Computed values

Crystal	Case	Method	Remark	Result
alpha-GaN	V$_{\mathrm{Ga}}$–Mn$_{\mathrm{Ga}}$, total magnetic moment 1 μB for q = +2 and 2 μB for q = +1	HISS + one-dimensional multiphonon theory with HSE06 coupling	the spin is unsure; may be a broken-symmetry spin state; such values missed their lab check badly, and real capture can be far faster	hole capture cross section by direct multiphonon emission at 300 K for the defect in charge state +1 1.2e-17 cm²
the gas-phase reaction Li(NMe2) → LiH + MeN=CH2	-	PBE0-D3(BJ)	not checked against measurements; the saddle lies below the separated products	one-step activation enthalpy at 298 K 93.1 kJ mol⁻¹; ΔS‡ (298 K, 1 bar), one step 9 J/(mol K)
Re substituting for Mo at the Σ3 (111)[1-10] symmetric tilt grain boundary in bcc Mo	one Re atom per 0.17 nm² of GB area, tension normal to the GB at 0 K, lateral lattice parameters fixed, 30-site bicrystal, minimum width 4.5 Å, GB spacing 14 Å	r2SCAN	not checked against measurements; usually a few % past an instability	peak normal stress σ$_{max}$ in an ab initio tensile test 37.7 GPa
clean (0001) face of Al$_{2}$O$_{3}$ in the alpha phase	N atom (bonded to 2 C and Si, and to Al of the surface) of intact adsorbed SiMe3(NMe2), adsorbed at a surface density of 0.73 × 10¹⁴ per cm²	r²SCAN on r²SCAN+rVV10 geometries	-	Bader atomic charge q(N) in the electronic ground state -1.58 e; Bader atomic charge q(N) in the core-hole final state, hole charge counted -1.37 e; adsorbate Bader electron gain in the core-hole state (overstates charge transfer) 0.11
Cl_O in amorphous In-Ga-Zn-O (In:Ga:Zn = 4:2:3)	-	HSE06 (relaxed in HSE06)	a learned potential made the glass; not checked against measurements; some of its traps are shallow in r2SCAN, and may ionise in a larger cell	site-to-site standard deviation of the +1/-1 thermodynamic transition level 0.24 eV
CH$_{2}$NH$_{2}$(ads) → CHNH$_{2}$(ads) + H(ads) on Al-terminated Al$_{3}$Ti(110)	-	optB88-vdW//rev-vdW-DF2	not checked against measurements	reaction energy with each species adsorbed separately 0.73 eV
Zn on the Si site at the (110) twin boundary in MnP-type NiSi	solute on the roomiest Si site, 0.68 nm² of boundary per solute atom	r2SCAN	not checked against measurements	bulk-to-segregation-site energy difference for the solute, substitutional in bulk NiSi as reference (negative = exothermic segregation) 0.02 eV
AlN:In (33.3 cat%), layered hexagonal structure with the layers fixed flat	film constrained in plane to the (0001) net of the wurtzite phase, equibiaxial strain -3%, alloy modeled by one Al$_{32}$In$_{16}$N$_{48}$ SQS	LDA	not checked against measurements	total energy relative to the wurtzite-structure film 685.9 meV per formula unit
dissociation of an isolated ZrFCl$_{2}$ molecule into ZrFCl and Cl⁻ upon capture of a free electron	-	r²SCAN-D4//ωB97X-D3(BJ)	not checked against measurements	thermodynamic threshold (T = 0 K) 1.78 eV
4H-SiC	H$_{\mathrm{i}}$–V$_{\mathrm{C}}$, 4H polytype, charge 0, spin 1/2, on the quasi-cubic site of C, about Cs symmetry, nucleus: Si with 4 C at 1.88 to 1.91 Å, 6.25 Å from the atom with the most spin	HSE06	the isotropic part lacks core polarization	A$_{iso}$(²⁹Si) -16.8 MHz; b(²⁹Si) (A∥ = a + 2b) -1.91 MHz
indium zinc oxide (amorphous, 1 In per 2 Zn)	Zn atom (bonded to 4 O; 2.71 Å from the defect) at interstitial H (charge -1; as a hydroxyl; nearest metals Zn at 2.5 Å, Zn at 2.5 Å, Zn at 2.7 Å, In at 2.9 Å and Zn at 3.1 Å)	r2SCAN	such values missed their lab check; a learned potential made the glass; it may ionize in a larger cell; metals trap two of the electrons, and in HSE06 such forms are almost never as stable as charge +1; includes a lasting rearrangement of the glass	⁶⁷Zn NQCC (C_Q) -22.2 MHz; electric field gradient asymmetry parameter 0.61
BHCl$_{2}$* → BCl$_{2}$* + H* on W(110)	-	optB88-vdW//rev-vdW-DF2	the same calculation in rev-vdW-DF2 missed its lab check	transition-state energy relative to the adsorbed reactant 0.53 eV; apparent activation barrier, referenced to the gas-phase reactant -1.80 eV